Computed values

formula & case & theory & remark & result \\
\hline
SiBr3Cl adsorbed on Si-terminated ZrSi2(021) (axes c < a < b) & - & r²SCAN+rVV10//rev-vdW-DF2 & the same calculation in rev-vdW-DF2 missed its lab check on binding energies & harmonic free energy of adsorption at 10 Pa (200 °C) 0.82 eV; harmonic free energy of adsorption at 10 Pa (300 °C) 1.08 eV; harmonic free energy of adsorption at 10 Pa (400 °C) 1.33 eV \\
C2H6(ads) on CoSi2(110) with Co/Si termination & - & rev-vdW-DF2 & this method missed its lab check on binding energies & harmonic free energy of adsorption at 10 Pa (200 °C) 0.71 eV; harmonic free energy of adsorption at 10 Pa (300 °C) 0.90 eV; harmonic free energy of adsorption at 10 Pa (400 °C) 1.09 eV \\
a-InGaZnO4 at a low density of 5.24 g/cm³ & Ga atom (neighbours O at 1.83, 1.83 and 1.87 Å; H at 1.62 Å; nearest metal Ga at 3.03 Å; 1.62 Å from the defect) at an O vacancy holding one H (charge -1; as H on metal; the missing O was bonded to 2 In and 1 Ga; nearest metals Ga at 1.8 Å, In at 2.2 Å, In at 2.5 Å, Ga at 3.2 Å and In at 3.5 Å) & LAK on r²SCAN geometries & such values missed their lab check; a learned potential made the glass; metals trap two of the electrons, and in HSE06 such forms are almost never as stable as charge +1; includes a lasting rearrangement of the glass & quadrupole coupling C_Q of ⁷¹Ga 9.8 MHz; field-gradient asymmetry η 0.39 \\
cubic AlAs & fluorine dopant on an arsenic site (F_As), neutral, F relaxed off the site, like an interstitial beside a vacancy & DFT-HSE06 & - & on-site force constant of F (softest direction) 2.4 eV/Å²; on-site force constant of F (intermediate direction) 3.1 eV/Å²; on-site force constant of F (stiffest direction) 9.0 eV/Å² \\